DFT results

Compound; Case; Functional; Remark; Result
pair of neutral K and Bi atoms in vacuum; lowest-lying state found, central collision (b = 0), energy in the centre-of-mass frame; scalar-relativistic Hartree-Fock; not checked against measurements; "minimum interatomic separation R_min in a collision at 300 eV 0.905 Å; minimum interatomic separation R_min in a collision at 1000 eV 0.646 Å; minimum interatomic separation R_min in a collision at 3000 eV 0.4513 Å"
a-In2O3; O atom (bonded to 4 In at 2.11 to 2.36 Å), quenched, defect-free, sample ID 3; HSE06 on r²SCAN geometries; "such values missed their lab check; a learned potential made the glass"; ¹⁷O quadrupole coupling constant (C_Q) -2.21 MHz
polar orthorhombic ZrO2 (space group 29) with cation-site Y at 6.25% and compensating O vacancies on 1.56% of the O sublattice; on a (111) polar-phase template at +2% epitaxial strain, in its own energetically favored orientation, one Zr30Y2O63 quasirandom configuration; PBEsol; not checked against measurements; energy relative to the polar o-phase (Pca2_1) film 0.0 meV per formula unit
gas-phase DEA reaction LuOCl + e⁻ → LuCl⁻ + O; -; ωB97M-V//ωB97X-D3(BJ); not checked against measurements; thermodynamic threshold (T = 0 K) 5.23 eV